hexagonal Pd2Ge, +5.4% shear strain between [0001] and [11-20] by HSE12 => density of states within about 0.2 eV of the Fermi level 0.174 states/eV per atom, energy relative to the unstrained cell 12.71 meV/atom, shear stress 5.047 GPa
Ni2TaHf3 (Fmm2, no. 42) by PBEsol+DMFT => largest lasting moment of a d shell in the paramagnet 0.032 μB, largest instantaneous moment of a d shell 1.050 μB, mass enhancement of the quasiparticles 1.044